Calculated properties

HSE gives Ag2O3 (Fdd2) (+3% uniaxial strain along [001]) a calculated energy gap of 1.99 eV.

HSE gives In3AlP2As2 (Cmm2) a calculated energy gap of 1.42 eV.